First-principles data

We ran r²SCAN on an In atom (bonded to 5 O and 1 H; to 5 O without the defect; 1.96 Å from the defect) at interstitial H (charge -1; as H on metal; nearest metals In at 1.8 Å, In at 2.0 Å, Ga at 2.7 Å, Zn at 2.7 Å and Zn at 3.0 Å) in non-crystalline InGaZnO4 (remark: not checked against measurements; a learned potential made the glass; usually not the lowest form at this charge; includes a lasting rearrangement of the glass; without the cell's charged background, about 0.2 eV higher per unit of positive charge; with the core hole its sign may differ) and found that its In 1s binding energy shift in the initial-state approximation, relative to the In mean in the pristine film is -0.09 eV and its In 1s binding energy shift in the initial-state approximation, relative to the same atom without the defect is 0.19 eV. We ran r²SCAN on an In atom (bonded to 6 O; 3.64 Å from the defect) at interstitial H (charge -1; as H on metal; nearest metals In at 1.8 Å, Zn at 1.8 Å, In at 3.0 Å, Zn at 3.1 Å and Zn at 3.2 Å) in amorphous In-Ga-Zn oxide (In:Ga:Zn = 2:1:2) (remark: not checked against measurements; a learned potential made the glass; usually not the lowest form at this charge; without the cell's charged background, about 0.2 eV higher per unit of positive charge; with the core hole its sign may differ) and found that its In 1s binding energy shift in the initial-state approximation, relative to the In mean in the pristine film is -0.31 eV and its In 1s binding energy shift in the initial-state approximation, relative to the same atom without the defect is -0.29 eV. When an In atom (bonded to 6 O; 3.41 Å from the defect) at interstitial H (charge +1; as a hydroxyl; nearest metals Ga at 2.3 Å, In at 2.6 Å, In at 2.8 Å, In at 3.0 Å and In at 3.0 Å) in amorphous In-Ga oxide (In:Ga = 3:1) is calculated with r²SCAN (remark: not checked against measurements; a learned potential made the glass; without the cell's charged background, about 0.2 eV higher per unit of positive charge; with the core hole its sign may differ), the In 1s binding energy shift in the initial-state approximation, relative to the In mean in the pristine film is 0.20 eV and the In 1s binding energy shift in the initial-state approximation, relative to the same atom without the defect is 0.00 eV. When an In atom (bonded to 6 O; 3.91 Å from the defect) at an O vacancy (charge +2; the missing O was bonded to 3 In; nearest metals In at 2.1 Å, In at 2.1 Å, In at 2.3 Å, In at 3.5 Å and In at 3.6 Å) in non-crystalline In2O3 is calculated with r²SCAN (remark: not checked against measurements; a learned potential made the glass; includes a lasting rearrangement of the glass; without the cell's charged background, about 0.2 eV higher per unit of positive charge; with the core hole its sign may differ), the In 1s binding energy shift in the initial-state approximation, relative to the In mean in the pristine film is -0.04 eV and the In 1s binding energy shift in the initial-state approximation, relative to the same atom without the defect is -0.09 eV. We ran r²SCAN on an In atom (bonded to 4 O; 3.37 Å from the defect) at interstitial H (charge -1; as H on metal; nearest metals In at 1.8 Å, Ga at 2.3 Å, Ga at 2.9 Å, In at 3.0 Å and Ga at 3.2 Å) in amorphous indium gallium oxide with an atomic In:Ga ratio of 1:1 (remark: not checked against measurements; a learned potential made the glass; usually not the lowest form at this charge; without the cell's charged background, about 0.2 eV higher per unit of positive charge; with the core hole its sign may differ) and found that its In 1s binding energy shift in the initial-state approximation, relative to the In mean in the pristine film is -0.04 eV and its In 1s binding energy shift in the initial-state approximation, relative to the same atom without the defect is -0.03 eV. We ran r²SCAN on an In atom (bonded to 5 O; 3.47 Å from the defect) at interstitial H (charge +1; as a hydroxyl; nearest metals Ga at 2.4 Å, In at 2.6 Å, In at 2.6 Å, In at 2.9 Å and Ga at 3.2 Å) in a-InGaZnO (In:Ga:Zn = 4:1:1) (remark: not checked against measurements; a learned potential made the glass; without the cell's charged background, about 0.2 eV higher per unit of positive charge; with the core hole its sign may differ) and found that its In 1s binding energy shift in the initial-state approximation, relative to the In mean in the pristine film is -0.31 eV and its In 1s binding energy shift in the initial-state approximation, relative to the same atom without the defect is 0.03 eV. When an In atom (with a share of the trapped electrons; neighbours O at 2.20, 2.21, 2.24 and 2.25 Å; nearest metal In at 2.85 Å; 3.6 Å from the defect) at interstitial H (charge -1; as a hydroxyl; nearest metals Ga at 2.4 Å, In at 2.6 Å, In at 2.6 Å, In at 2.6 Å and In at 2.9 Å) in a-InGaZnO (In:Ga:Zn = 2:2:1) is calculated with r²SCAN (remark: not checked against measurements; a learned potential made the glass; it may ionize in a larger cell; metals trap two of the electrons, and in HSE06 such forms are almost never as stable as charge +1; without the cell's charged background, about 0.2 eV higher per unit of positive charge; with the core hole its sign may differ), the In 1s binding energy shift in the initial-state approximation, relative to the In mean in the pristine film is 0.00 eV and the In 1s binding energy shift in the initial-state approximation, relative to the same atom without the defect is -0.09 eV. We ran r²SCAN on an In atom (bonded to 5 O and 1 H; to 5 O without the defect; 2.36 Å from the defect) at an O vacancy holding two H (charge 0; as two H on metals; the missing O was bonded to 3 In; nearest metals In at 2.0 Å, In at 2.4 Å, In at 2.5 Å, In at 2.6 Å and In at 3.1 Å) in a-InGaZnO (In:Ga:Zn = 5:1:6) (remark: not checked against measurements; a learned potential made the glass; includes a lasting rearrangement of the glass; with the core hole its sign may differ) and found that its In 1s binding energy shift in the initial-state approximation, relative to the In mean in the pristine film is 0.37 eV and its In 1s binding energy shift in the initial-state approximation, relative to the same atom without the defect is 0.46 eV. We ran r²SCAN on an In atom (bonded to 6 O; 3.47 Å from the defect) at an O vacancy (charge +2; the missing O was bonded to 3 In; nearest metals In at 2.3 Å, In at 2.4 Å, In at 2.7 Å, Ga at 3.0 Å and Zn at 3.1 Å) in a-InGaZnO (In:Ga:Zn = 4:2:3) (remark: not checked against measurements; a learned potential made the glass; includes a lasting rearrangement of the glass; without the cell's charged background, about 0.2 eV higher per unit of positive charge; with the core hole its sign may differ) and found that its In 1s binding energy shift in the initial-state approximation, relative to the In mean in the pristine film is -0.17 eV and its In 1s binding energy shift in the initial-state approximation, relative to the same atom without the defect is -0.01 eV. We ran r²SCAN on an In atom (neighbours O at 2.03, 2.03, 2.14, 2.23 and 2.23 Å; nearest metal Ga at 3.05 Å; 2.49 Å from the defect) at an O vacancy (charge +2; the missing O was bonded to 2 In and 2 Zn; nearest metals Zn at 2.2 Å, In at 2.4 Å, In at 2.5 Å, Zn at 2.7 Å and Ga at 3.4 Å) in amorphous In-Ga-Zn oxide (In:Ga:Zn = 3:1:1) (remark: not checked against measurements; a learned potential made the glass; without the cell's charged background, about 0.2 eV higher per unit of positive charge; with the core hole its sign may differ) and found that its In 1s binding energy shift in the initial-state approximation, relative to the In mean in the pristine film is 0.35 eV and its In 1s binding energy shift in the initial-state approximation, relative to the same atom without the defect is 0.57 eV. When an In atom (bonded to 6 O; 3.82 Å from the defect) at interstitial H (charge +1; as a hydroxyl; nearest metals Zn at 2.2 Å, In at 2.5 Å, In at 2.6 Å, In at 2.7 Å and In at 2.9 Å) in a-InGaZnO (In:Ga:Zn = 10:1:1) is calculated with r²SCAN (remark: not checked against measurements; a learned potential made the glass; without the cell's charged background, about 0.2 eV higher per unit of positive charge; with the core hole its sign may differ), the In 1s binding energy shift in the initial-state approximation, relative to the In mean in the pristine film is -0.25 eV and the In 1s binding energy shift in the initial-state approximation, relative to the same atom without the defect is 0.10 eV. We ran r²SCAN on an In atom (bonded to 5 O; to 6 O without the defect; 3.96 Å from the defect) at interstitial H (charge +1; as a hydroxyl; nearest metals Zn at 2.3 Å, In at 2.6 Å, In at 2.8 Å, Ga at 2.8 Å and Zn at 3.3 Å) in a-InGaZnO (In:Ga:Zn = 1:1:2) (remark: not checked against measurements; a learned potential made the glass; without the cell's charged background, about 0.2 eV higher per unit of positive charge; with the core hole its sign may differ) and found that its In 1s binding energy shift in the initial-state approximation, relative to the In mean in the pristine film is -0.01 eV and its In 1s binding energy shift in the initial-state approximation, relative to the same atom without the defect is 0.01 eV.